{"formula": "diffusion of B along the fcc Ir Σ5 (310)[001] symmetric tilt GB", "xc": "r2SCAN", "remark": "this method missed its lab check", "segregation energy from its most stable site in bulk Ir (negative if bound) [eV]": -1.77}